Calculated properties

Crystal; System; Functional; Remark; Initial-state contribution to the Zn 1s binding energy shift from the average over Zn atoms in the defect-free film [eV]; Zn 1s binding energy shift without final-state effects, relative to the same atom in the absence of the defect [eV]
amorphous oxide with a metal composition of In:Ga:Zn = 2:1:2; "Zn atom (bonded to 4 O; 2.41 Å from the defect) at an O vacancy holding one H (charge -1; as H on metal; the missing O was bonded to 2 In and 2 Zn; nearest metals Zn at 2.0 Å, In at 2.1 Å, In at 2.3 Å, Zn at 2.4 Å and Ga at 2.7 Å)"; DFT (r2SCAN); "not checked against measurements; a learned potential made the glass; it may ionize in a larger cell; metals trap two of the electrons, and in HSE06 such forms are almost never as stable as charge +1; without the cell's charged background, about 0.2 eV higher per unit of positive charge; with the core hole its sign may differ"; 0.24; -0.27